First-principles data

Formula, System, Theory, Remark, Root-mean-square radius of the extra electron's orbital in the relaxed anion [Å]
gaseous CClBr2I, name: dibromochloroiodomethane, ωB97M-V//ωB97X-D3(BJ), -, 2.2
gaseous AlMe2(NEtMe), name: (ethylmethylamido)dimethylaluminium, ωB97M-V//ωB97X-D3(BJ), the ion is at best metastable, 2.8
gaseous Al(SiH3)Cl2, name: dichloro(silyl)aluminium, ωB97M-V//ωB97X-D3(BJ), -, 2.2
gaseous Mo(PF3)4, name: tetrakis(trifluorophosphine)molybdenum, ωB97M-V//ωB97X-D3(BJ), -, 2.0